| Crystal | Method | Remark | Energy barrier for interstitial oxygen migration parallel to [1-10] [eV] | Energy barrier for interstitial oxygen migration parallel to [11-4] [eV] |
|---|---|---|---|---|
| O diffusion in the Σ9 symmetric tilt grain boundary of fcc Ir with (221) boundary plane and [1-10] tilt axis | r2SCAN | this method missed its lab check | 0.29 | 1.99 |